First-principles data

Ca₂Pd₆BSb in #166; r²SCAN; calculated band-gap energy: 0.00 eV